Simulation summary

crystal, space group, method, remark, result
IrRu4Co, "Amm2, No. 38", r2SCAN+SOC, -, Co orbital moment for magnetization along the c axis 0.069 μB; orbital contribution to the Co magnetic moment with spins oriented along the a axis 0.072 μB
half-Heusler NiMgSb, "F-43m, No. 216", r²SCAN, "metallic, and in good metals electrons carry most of the heat", electronic thermal conductivity from the Wiedemann–Franz law at 300 K 85 W/(m K); bulk modulus divided by modulus of rigidity 1.89; compressional wave velocity 5.06 km s⁻¹; speed of sound (transverse waves) 2.82 km s⁻¹; mean sound velocity vm 3.14 km s⁻¹; θD 355 K; minimum lattice thermal conductivity 0.86 W/(m K)